DFT results

RbBa2BiO (space group P4/mmm)
functional: r2SCAN+rVV10
energy offset between the first and second valence bands: 0.00 eV

SrYAgSeS<sub>2</sub> (space group Cmcm)
functional: r2SCAN meta-GGA
energy offset between the first and second valence bands: 0.00 eV

C<sub>5</sub>H<sub>7</sub>NO<sub>5</sub>S (space group P2<sub>1</sub>/c)
functional: r2SCAN+rVV10
energy offset between the first and second valence bands: 0.00 eV

C<sub>4</sub>H<sub>12</sub>BKO<sub>12</sub>Sr (space group P1)
functional: r2SCAN+rVV10
energy offset between the first and second valence bands: 0.36 eV